Calculated properties

Compound; Space group; Method; States at the Fermi level [per eV per atom]
Mn2Pd9Te; P4/mmm; r2SCAN meta-GGA; 0.74
La3Ni2Ga7; R-3m; r2SCAN meta-GGA; 0.45
La2MgAg4Al3; P-4m2; r2SCAN meta-GGA; 0.65
Bi6GaO12; R-3; r2SCAN meta-GGA; 0.56
ScMg2; I4_1/amd; r2SCAN meta-GGA; 0.77
LaInSn2; P4/mmm; r2SCAN meta-GGA; 0.46
Pd2RhTe6; P-31m; r2SCAN+rVV10; 0.32
CaPt3Si; I4mm; r2SCAN meta-GGA; 0.21
Fe6GeB2; Immm; r2SCAN meta-GGA; 0.56
BaSrPdGa; R3m; r2SCAN+rVV10; 0.87
VPt9Zn2; P4/mmm; r2SCAN meta-GGA; 0.79
Sc6Cu7Zn16; Fm-3m; r2SCAN meta-GGA; 0.37